First-principles data

TaSe$_3$ in P2$_1$/m, monoclinic was studied in r2SCAN+rVV10, where its elastic constant (C46) equals -0.1 GPa. TiPd3Pt4 in I4/mmm was studied in r2SCAN meta-GGA, where its elastic constant (C11) equals 288 GPa, its elastic constant (C12) equals 214 GPa, its elastic constant (C13) equals 185 GPa, its elastic constant (C33) equals 297 GPa, its elastic constant (C44) equals 96.6 GPa and its elastic constant (C66) equals 121 GPa.